DFT (r2SCAN) predicts that a (110) film of Sc₂CoGa (approximately 9 Å thick) (remark: not the ground state) has a DOS within ~0.2 eV of EF of 0.603 states/eV per atom, a spin polarisation near the Fermi level of -42.57 % and a maximum local spin moment of 1.396 μ_B. DFT (r2SCAN) predicts that Sc₃TiFe₈ in R3m (remark: doubtful) has an a-axis length of 4.947 Å and a cell length c of 24.24 Å.